gaseous Si2Cl6, name: hexachlorodisilane (HCDS) by ωB97X-D3(BJ) -> ZPE 0.342 eV, minimum harmonic frequency ω_min 21 cm-1, highest vibrational frequency in the harmonic approximation 657 cm-1
gas-phase ion-pair formation e⁻ + CuCp(CNMe) → CuCp⁺ + CNMe⁻ (as loosely held pieces) + e⁻, CNMe: methyl isocyanide by ωB97M-V//ωB97X-D3(BJ) (remark: not checked against measurements) -> thermochemical threshold Eth(0 K) 9.76 eV
RuSi (#221), under uniaxial tension along [111], all other stress components relaxed by RPBE (remark: past the first instability in r2SCAN) -> true axial stress σt under 10% tensile strain 14.0 GPa, true axial stress σt under 12.5% tensile strain 15.8 GPa, true axial stress σt under 15% tensile strain 16.9 GPa, true axial stress σt under 17.5% tensile strain 17.6 GPa, true axial stress σt under 20% tensile strain 18.0 GPa, true axial stress σt under 22.5% tensile strain 18.2 GPa
Σ5 (210)[001] symmetric tilt grain boundary of Cu3Au-type Al3Sc with substitutional Ni on Al sites, solute coverage 0.89 atoms/nm² by PBEsol + Landauer transport (remark: the same calculation in r2SCAN missed its lab check on pure metals' clean boundaries; may not be converged) -> impurity-induced excess boundary resistance (resistance × area) 0.39 fΩ m², AR 1.87 fΩ m², mean electron reflection probability 52.0 %, areal Landauer conductance 0.2776 ×10¹⁵ S/m²